DFT results

compound & case & method & remark & result \\
\hline
O(2×2)/Ru(0001) surface with hcp-site O at 1/4 ML coverage & surface Ru atom (bonded to 9 Ru, and to Cl of the adsorbate; 1.2 Å below the adsorbate-free surface's top heavy atom) beside intact adsorbed AlCl3, adsorbate coverage of 0.99 per nm² & r2SCAN ΔSCF on r2SCAN+rVV10 geometries & its lab check passed, but had no case like this & core-level Ru 3d5/2 binding energy (from the Fermi level, calibrated to one measured line) 279.66 eV; core-level Ru 3d5/2 binding-energy shift (relative to the substrate's own line) -0.34 eV; initial-state part of the Ru 3d5/2 shift (relative to the substrate's own line) -0.31 eV; final-state (screening) part of the Ru 3d5/2 shift (relative to the substrate's own line) -0.03 eV \\
clean (110) surface of RuAl & surface Ru atom (bonded to 6 Al and 4 Ru, and to 2 Cl of the adsorbate; 0.2 Å above the adsorbate-free surface's top heavy atom) beside reacted WCl6 (split into Cl4W (on Al and Ru) and 2 × Cl (on Al and Ru)), adsorbate coverage of 1.00 per nm² & PBEsol ΔSCF on r2SCAN+rVV10 geometries & its lab check passed, but had no case like this; its calibration, in a metal, may not carry over; other products may be lower & core-level Ru 3d5/2 binding energy (from the Fermi level, calibrated to one measured line) 278.89 eV \\